Computed values

Compound & Space group & Case & Method & Calculated direct band gap [eV] & experiment \\
\hline
Rb$_2$TaNbO$_6$ & No. 44 & cell parameters taken from K$_2$TaNbO$_6$ & HSE06 hybrid DFT & 3.390 & - \\
theta-aluminum(III) oxide & No. 12 & - & r2SCANh & 6.774 & Al2O3 (α, R-3c): band gap 8.7 eV (single crystal) \\
CsAg$_2$TlCl$_4$ & No. 10 & cell parameters taken from CsK$_2$TlCl$_4$ & DFT-LDA & 2.387 & - \\
Ba$_2$Nb$_2$O$_7$ & No. 12 & - & r2SCANh & 5.598 & - \\